Simulation summary

NiAs-type VP (space group P63/mmc) | r2SCAN | degree of spin polarisation of a current flowing in the best direction: 0.0 % | maximum altermagnetic spin splitting: 0.00 eV | mean altermagnetic spin-splitting energy ⟨ΔE⟩: 0.000 eV | altermagnetic (AM) stabilisation energy ΔE = min(E<sub>non</sub>-AM) − min(E<sub>AM</sub>): -101.2 meV per magnetic atom